When a neutral Mg vacancy in MgIn2SnO6 (R3) (40-atom cell) is calculated with GAM, the net spin moment of the cell is 2 μB and the largest spin moment on one atom is 0.319 μB. We ran HSE06 on a (1 1 0)-oriented surface of Pt8Ga (I4/mmm, #139) (11.7 Å thick film) and found that its work function is 5.5 eV. When a (0001) film of CrCo3 (about 8 Å thick, with Ni for the outermost Co) is calculated with LDA (remark: doubtful), the net magnetic moment is 0.0 μB per atom. When a substitutional nickel impurity at the cobalt site in SrVCoP2 (I-4m2, #119) (1-in-5 replacement) is calculated with r2SCAN, the lattice constant a is 3.836 Å, the lattice constant c is 12.18 Å, the mean distance from the doped site to its 4 nearest neighbours is 2.310 Å and the change in volume per atom is 0.374 %. We ran r2SCAN+SOC on a neutral hafnium vacancy in Hf2AgZn2 (P4/mbm, #127) (30 atoms per supercell, pure elements as reference) (remark: doubtful: it includes the strain energy of another functional's geometry) and found that its formation energy is 2.9 eV. When a substitutional tin impurity at the germanium site in Ni5GeSi (P4/mmm, #123) (1-in-4 replacement) is calculated with HSE06, the density of states within about 0.4 eV of the Fermi level is 0.191 states/eV per atom. When a (1 0 0)-oriented surface of ZrTiSi4 (Pmma, #51) (5.4 Å thick film) is calculated with r2SCAN, the work function is 4.4 eV. When a (0 1 0)-oriented surface of BaPdCl4 (Pbcn, #60) (6.2 Å thick film) is calculated with HSE06, the mean distance to the nearest neighbour is 2.438 Å, the distance between the film's outermost nuclei is 4.130 Å and the shortest distance between two atoms is 2.314 Å. We ran HSE06 on a substitutional fluorine impurity at the oxygen site (site 2 of 3) in Ba2SrTaO6 (P2_1/c, #14) (1-in-24 replacement) and found that its substitution energy is -4.5 eV. When CrB-type yttrium monosilicide is calculated with LDA, the density of states within about 0.2 eV of the Fermi level is 0.554 states/eV per atom and the mean Fermi velocity is 4.098 10⁵ m/s. When a neutral Hf vacancy in HfTiTe4 (P-3m1) (36-atom cell, from the pure elements) is calculated with HSE06+D3(BJ) (remark: doubtful: it includes the strain energy of another functional's geometry), the formation energy is 5.8 eV. We ran PET-OMat-S (machine-learned potential) on the (110) surface of Pd4NiIn5 (P4/mmm) (9.0 Å film) and found that its surface energy is 0.8 J/m². We ran LDA on NaAg2Cl3 (I4/mmm, #139) and found that its volume is 20 Å³ per atom. When a substitutional tellurium impurity at the selenium site (site 1 of 4) in 6R-tantalum(IV) selenide (1-in-16 replacement) is calculated with rVV10 (remark: doubtful: the cells may differ in a second way, such as a distortion that only some of them made, so their differences needn't come from the stated change), the density of states within about 0.4 eV of the Fermi level is 0.562 states/eV per atom. When a neutral oxygen vacancy (site 3 of 3) in Sr2TiPbO6 (P2_1/c, #14) (cell size N_atoms = 40) is calculated with DD-RSH-CAM, the calculated widest gap near the Fermi level is 3.210 eV and the calculated gap between filled and empty levels is 3.210 eV. We ran r2SCAN+SOC on RaPo3 (P4/mbm, #127) (remark: doubtful: it includes the strain energy of another functional's geometry) and found that its formation energy is -0.8 eV per atom.